Computed values

r2SCAN gives a Ga atom (bonded to 5 O and 1 H; to 5 O without the defect; 1.90 Å from the defect) at an O vacancy holding one H (charge -1; as H on metal; the missing O was bonded to 1 In, 1 Ga and 1 Zn; nearest metals In at 1.6 Å, Ga at 1.7 Å, Zn at 2.5 Å, Zn at 2.7 Å and Ga at 3.7 Å) in InGaZnO4 in the amorphous phase (remark: such values missed their lab check; a learned potential made the glass; metals trap two of the electrons, and in HSE06 such forms are almost never as stable as charge +1) a nuclear quadrupole coupling constant C_Q of ⁷¹Ga of -11.9 MHz and an asymmetry parameter of the nuclear quadrupole interaction of 0.25.